Calculations on a Zr substitutional on Co in L12 TaCo3 (1 of 24 replaced) with HSE12s yield a DOS near EF (about ±0.4 eV) of 0.261 states/eV per atom.

Calculations on a Ca substitutional on Ba (12-fold site) in Ba2SrIn intermetallic (P4mm) (1 of 16 replaced) with PET-OMat-S (machine-learned potential) yield an energy of substitution of 0.1 eV.

With PBEsol+DMFT, we obtain for 2H-NbS2 a maximum long-time d-shell magnetic moment in the paramagnetic phase of 0.257 Bohr magnetons and a largest unscreened (instantaneous) d-shell local moment of 1.691 Bohr magnetons.

With r²SCAN, we obtain for a Sb substitutional on As in BaTaRuAs2 (barium tantalum ruthenium arsenide) (I-4m2) (1 of 10 replaced) a DOS near EF (about ±0.4 eV) of 0.488 states/eV per atom.